Task: estimate the mTASK result for Ca1 Se2 Sn1 Sr2 Te2 (space group P2/m).
Answer: directionally averaged hole effective mass (harmonic mean) 0.692 m₀

Q: What does HSE06+D3(BJ) give for S3 Sb2 Sc2 Se1 Te2 (space group Cm)?
A: The directionally averaged hole effective mass (harmonic mean) is 0.382 m₀ and the enthalpy of mixing ΔH_mix from the Cm end members SbScSe₂Te and SbScS₂Te is 19.47 meV per atom.

Task: estimate the AM05 result for ZrRuTe (space group F-43m).
Answer: directionally averaged hole effective mass (harmonic mean) 0.718 m₀

Task: estimate the DFT-PBEsol result for Pb3 S1 Se1 Te2 Zn1 (space group Pm).
Answer: directionally averaged hole effective mass (harmonic mean) 0.248 m₀, modulus of rigidity (Hill average) 15.35 GPa, Young's modulus E in the Hill approximation 39.68 GPa, highest zone-center phonon frequency of the computed cell 217.4 cm-1, enthalpy of mixing ΔH_mix from the Amm2 end members Pb₃ZnSTe₃ and Pb₃ZnSSe₃ 12.72 meV per atom and Poisson's ratio from the Hill-averaged bulk and shear moduli 0.293

Task: estimate the DFT-r2SCAN result for BaLa2O4 (space group Fd-3m).
Answer: directionally averaged hole effective mass (harmonic mean) 1.342 m₀

Q: What does r²SCAN+D3(BJ) give for K2 Na1 Sc3 Se6 (space group Cm) (remark: doubtful)?
A: The directionally averaged hole effective mass (harmonic mean) is 0.467 m₀.

Q: What does DFT-r2SCAN give for Bi2 Cs2 O5 (space group P1) (remark: doubtful: this method may have relaxed the cell to another structure than the given one)?
A: The directionally averaged hole effective mass (harmonic mean) is 5.338 m₀.

Q: What does DFT-PBEsol give for Po3 S1 Sr4 (space group Pm-3m)?
A: The directionally averaged hole effective mass (harmonic mean) is 0.266 m₀, the modulus of rigidity (Hill average) is 21.38 GPa, the Young's modulus E in the Hill approximation is 53.24 GPa, the highest zone-center phonon frequency of the computed cell is 137.6 cm-1, the Poisson's ratio from the Hill-averaged bulk and shear moduli is 0.245 and the vL (polycrystal) is 3.293 km s⁻¹.

Task: estimate the DFT-PBEsol result for LaInF4 (space group C2/c) (remark: doubtful).
Answer: directionally averaged hole effective mass (harmonic mean) 1.422 m₀

Task: estimate the DFT-HSE06 result for Ba1 Mo2 O4 (space group Imma) (remark: doubtful).
Answer: directionally averaged hole effective mass (harmonic mean) 1.847 m₀

Q: What does SCAN give for AgAlSiSe4 (space group I-4)?
A: The directionally averaged hole effective mass (harmonic mean) is 1.135 m₀.

Q: What does rMGGAC give for Ge1 Mg1 N2 (space group P3m1) (remark: doubtful)?
A: The directionally averaged hole effective mass (harmonic mean) is 0.766 m₀.